Simulation summary

Task: estimate the DFT (r2SCAN) result for Cu2GaS4Sr in #121 (remark: metallic, and in good metals electrons carry most of the heat).
Answer: bulk over shear modulus 2.31, longitudinal sound speed 4.92 km/s, transverse sound speed 2.58 km/s, mean sound speed 2.88 km/s, Debye temperature 317 K and minimum lattice thermal conductivity 0.77 W/(m K)

Task: estimate the DFT (r2SCAN) result for C2NTi3 in #71.
Answer: field gradient Vzz (C) 0.14 ×10²¹ V/m², field gradient's asymmetry (C) 0.14, field gradient Vzz (N) -0.28 ×10²¹ V/m², field gradient's asymmetry (N) 0.95, quadrupole coupling size (N) 0.140 MHz and highest NQR line (N) 0.138 MHz

Q: What does r²SCAN+rVV10 give for Bi2OSr4 in #107?
A: The field gradient Vzz (O) is 3.66 ×10²¹ V/m², the field gradient's asymmetry (O) is 0.00, the quadrupole coupling size (O) is 2.27 MHz and the highest NQR line (O) is 0.680 MHz.

Q: What does DFT (r2SCAN) give for Zr2Rh3Si4 in Cmce?
A: The mean Bader charge (Zr) is 1.58 e, the mean Bader charge (Rh) is -1.25 e and the mean Bader charge (Si) is 0.14 e.